DFT results

Compound & Space group & Theory & Result \\
\hline
Ca7Ce8Re8TlH48 & F-43m & r²SCAN+U & ρ 6.53 g/cm3 \\
RuCd31Se32 & P1, triclinic & r2SCAN meta-GGA & ρ 6.92 g/cm3; formation energy with respect to competing phases 117 meV/atom; cohesive energy E_c 2.52 eV per atom \\
YMoN2 & P2/c & r2SCAN meta-GGA & ρ 7.31 g/cm3; formation energy with respect to competing phases 177 meV/atom; cohesive energy E_c 5.97 eV per atom \\
Sm2As4O9 & P-1, triclinic & PBE0 & ρ 5.24 g/cm3; formation energy with respect to competing phases 9 meV/atom \\
Ga2MgGeN4 & I-42m, tetragonal & r2SCAN meta-GGA & ρ 5.25 g/cm3; formation energy with respect to competing phases 23 meV/atom; cohesive energy E_c 4.45 eV per atom \\
CdBa2Se3 & Pnma, orthorhombic & r2SCAN meta-GGA & ρ 5.45 g/cm3; formation energy with respect to competing phases -16 meV/atom; cohesive energy E_c 3.98 eV per atom \\
Ni13Co3 & Amm2, orthorhombic & r2SCAN meta-GGA & ρ 9.24 g/cm3; formation energy with respect to competing phases 38 meV/atom; cohesive energy E_c 4.64 eV per atom; DOS at E_F 1.31 per eV per atom \\
Th5Ge3 & P6_3/mcm, hexagonal & r2SCAN meta-GGA & ρ 10.29 g/cm3; formation energy with respect to competing phases 58 meV/atom; cohesive energy E_c 5.82 eV per atom; DOS at E_F 0.56 per eV per atom \\